Formula, Space group, Method, Volume [Å^3/atom]
Sc2ZrFe6, #141, r2SCAN, 14.7